First-principles data

Crystal  System  Theory  Remark  Result
5-layer stack of WSe2 in AbA BcB CbC BcB AbA stacking  sites lettered from the bottom, anions in capitals  r2SCAN+rVV10  -  lattice constant (fixed at the lone layer's) 3.303 Å
5-layer stack of BN in Ab Bc Ab Ba Ab stacking  sites lettered from the bottom, anions in capitals  r2SCAN+rVV10  -  lattice constant (fixed at the lone layer's) 2.498 Å
parallel-stacked bilayer MoS2 along the AbA BcB → AbA CaC sliding path  under a vertical pressure of 8 GPa, sites lettered from the bottom, anions in capitals  r2SCAN+rVV10  not checked against measurements  lattice constant (fixed at the lone layer's) 3.171 Å; change in the electrostatic potential step (vacuum above minus below) 276.8 mV; switchable 2D polarization (half the magnitude of the change in the vertical dipole per area) 1.225 pC/m; sliding barrier 55.60 meV per unit cell; sliding barrier per area 6.384 meV/Å²; peak interlayer shear stress 1739 MPa
R-type (parallel) bilayer InSe sliding from the AbbA BccB state to the AbbA CaaC state  at -4% biaxial strain, sites lettered from the bottom, anions in capitals  LDA  not checked against measurements  lattice constant (fixed at the lone layer's with this strain) 3.793 Å; change in the electrostatic potential step (vacuum above minus below) 42.8 mV; switchable 2D polarization (half the magnitude of the change in the vertical dipole per area) 0.190 pC/m; sliding barrier 15.45 meV per unit cell; sliding barrier per area 1.240 meV/Å²; peak interlayer shear stress 288 MPa
bilayer of MoSSe (Se-Mo-S from the bottom) on MoSe2 sliding from AbA BaB to AbA CbC stacking  sites lettered from the bottom, anions in capitals, strained to a common lattice  r2SCAN+rVV10  not checked against measurements  lattice constant 3.267 Å; biaxial strain of the MoSe2 layer -1.06 %; biaxial strain of the MoSSe (Se-Mo-S from the bottom) layer 0.98 %; magnitude of the electrostatic potential step across a lone MoSSe layer on this lattice 0.733 V; change in the electrostatic potential step (vacuum above minus below) 7.3 mV; switchable 2D polarization (half the magnitude of the change in the vertical dipole per area) 0.032 pC/m
a parallel bilayer of WS2 sliding from AbA BcB to AbA CaC stacking  at -2% biaxial strain, sites lettered from the bottom, anions in capitals  LDA  not checked against measurements  lattice constant (fixed at the lone layer's with this strain) 3.068 Å; change in the electrostatic potential step (vacuum above minus below) 140.8 mV; switchable 2D polarization (half the magnitude of the change in the vertical dipole per area) 0.623 pC/m; sliding barrier 16.07 meV per unit cell; sliding barrier per area 1.971 meV/Å²; peak interlayer shear stress 572 MPa
7-layer stack of H-MoTe2 in AbA BcB CaC AbA BcB CaC AbA stacking  sites lettered from the bottom, anions in capitals  LDA  not checked against measurements  lattice constant (fixed at the lone layer's) 3.465 Å; electrostatic potential step (vacuum above minus below) -418.0 mV; out-of-plane 2D polarization (positive upward) -3.701 pC/m
MoSe2 with 4 layers in the bottom-to-top sequence AbA, CaC, AcA, CbC  sites lettered from the bottom, anions in capitals  r2SCAN+rVV10  -  lattice constant (fixed at the lone layer's) 3.302 Å
stack of α-In2Se3-type Ga2Se3 (fourfold side up), α-In2Se3-type Ga2Se3 (fourfold side down) and α-In2Se3-type Ga2Se3 (fourfold side down) (bottom to top) in AcBbA BcCaB CaAbC stacking  sites lettered from the bottom, anions in capitals  rev-vdW-DF2  not checked against measurements  lattice constant (fixed at the lone layer's) 3.808 Å
a stack of WS2, MoS2 and WS2 (bottom to top) in AbA BcB CbC stacking  sites lettered from the bottom, anions in capitals, strained to a common lattice  rev-vdW-DF2  not checked against measurements  lattice constant 3.168 Å; interlayer binding energy (per interface) 22.72 meV/Å²; electrostatic potential step (vacuum above minus below) -63.5 mV; out-of-plane 2D polarization (positive upward) -0.562 pC/m
α-In2Se3 homobilayer (both tetrahedrally coordinated sides at the interface) switching from AcBbA BcCaB to AcBbA CaAbC by interlayer sliding  at +1% biaxial strain, sites lettered from the bottom, anions in capitals  optB86b-vdW  not checked against measurements; a layer's own planes slip at some shifts, so it may keep its form only by symmetry  lattice constant (fixed at the lone layer's with this strain) 4.088 Å; change in the electrostatic potential step (vacuum above minus below) 12.4 mV; switchable 2D polarization (half the magnitude of the change in the vertical dipole per area) 0.055 pC/m